Simulation summary

According to HSE, Ca4Ag16Bi3Sb [P-43m] has an alloy formation enthalpy from the F-43m parent compounds CaAg₄Bi and CaAg₄Sb of -1.105 meV atom⁻¹.